First-principles data

[rev-vdW-DF2] RhCl adsorbed on Al/Rh-terminated RhAl(110) precovered with 4.9 I per nm², 1.01 nm² cell: smallest bond length between Rh of the adsorbate and Al of the surface = 2.35 angstrom, shortest Rh-Rh bond length at the adsorbate/surface interface = 2.75 angstrom, smallest bond length between Cl of the adsorbate and Rh of the surface = 2.48 angstrom, adsorbate Rh–Cl bond length = 2.34 angstrom